DFT results

| Formula | Symmetry | System | Method | Work function [eV] | experiment |
|---|---|---|---|---|---|
| La4In | I4/m | (121) surface | r2SCAN+rVV10 | 3.29 | - |
| LuPt | Cmcm | (110) surface | GGA-PBE | 2.77 | - |
| Pb | Fm-3m | (110) surface | GGA-PBE | 3.70 | Pb (Fm-3m): work function = 4 eV (photoelectric) |
| Sr₅Ge₃ | I4/mcm | (0 0 1) facet | GGA-PBE | 3.46 | - |
| TiOs₂Si | Fm3̄m | (1 1 0) facet | r²SCAN | 4.62 | - |
| Sn₃CuOs₂Nb₃ | Imm2 | (0 1 0) facet | r²SCAN | 4.42 | - |
| BaAg2Si2 | I4/mmm | (101) surface | GGA-PBE | 2.34 | - |
| B2 PdLi | - | (1 1 0) facet | r²SCAN | 3.89 | - |